| formula | method | remark | VBO (GaN relative to In0.125Al0.375Ga0.5N) [eV] |
|---|---|---|---|
| GaN–In0.125Al0.375Ga0.5N heterointerface, coherently strained to (0001)-oriented GaN | HSE06 + SOC | this method failed a lab check: barrier for holes | 0.175 |